Calculated properties

Crystal & System & Method & Remark & Result \\
\hline
unsupported 2-cation-layer (001) slab cleaved from ferroelectric o-ZrO2 (Pca21) & polar axis c, 1×2 cell, with 1 × (O²⁻ added on the positive face and O²⁻ taken off on the negative face) per 53 Å² cell, faces named by its polarization as cut & one-shot HSE06 on r2SCAN+rVV10 orbitals and geometries & not checked against measurements; the film left that phase as it relaxed, and what it became depends on the search; the k-mesh can miss a band edge & surface ionization energy at the positive end of the polarization 8.16 eV; ionization potential of the negatively polarized surface 7.88 eV; depth of the conduction band minimum below the vacuum level of the positive polar face 2.81 eV; χ (P⁻ surface) 2.53 eV; theoretical band-gap energy (counting any surface states) 5.35 eV \\
a free-standing (001) film of 5 cation layers cut from non-polar orthorhombic (Pbcn) HfO2 & indexed on a 4.9 × 5.7 × 5.2 Å cell, bare & HSE06 on r2SCAN+rVV10 geometries & not checked against measurements; the k-mesh can miss a band edge & E_vac − E_VBM averaged over both surfaces 7.54 eV; electron affinity averaged over both surfaces 2.46 eV; theoretical band-gap energy (counting any surface states) 5.08 eV \\